{"compound": "Mg3GeTe4", "space_group": "R-3m", "method": "r2SCAN+rVV10", "net magnetic moment [μB/atom]": 0.00}
{"compound": "NaBi2", "space_group": "P6/mmm", "method": "r2SCAN+rVV10", "net magnetic moment [μB/atom]": 0.00}